{"formula": "(100) silicon substrate, originally bare with buckled dimers in a p(2×2) pattern, that has taken up 13.5 × 10¹⁴ H atoms cm⁻²", "case": "recoil ejection of SiH3 from the surface, outward momentum normal to the surface imparted to the entire SiH3 moiety, attached via 1 Si–Si bond with its Si lying 0.90 Å beneath the topmost atom, 1.18 nm² simulation cell, 0 K", "xc": "r²SCAN", "length of its Si-Si bond to the surface (before the kick) [Å]": 2.35, "mean Si-H bond length within the group (before the kick) [Å]": 1.48, "pre-recoil total Bader charge of the fragment [e]": 0.07}